Calculated properties

DFT-r2SCAN run on cubic Cu (copper) in Fm-3m, cubic, free-standing (100) nanofilm (thickness 1.07 nm), 6 ML, T = 300 K, I ∥ [001] (remark: not checked against measurements) finished: ballistic electrical conductance per unit width with a rigid -0.2 eV shift of the Fermi level = 13.7 G₀/nm, ballistic electrical conductance per unit width with a rigid -0.1 eV shift of the Fermi level = 13.8 G₀/nm, ballistic electrical conductance per unit width with a rigid +0.1 eV shift of the Fermi level = 14.3 G₀/nm, ballistic electrical conductance per unit width with a rigid +0.2 eV shift of the Fermi level = 14.7 G₀/nm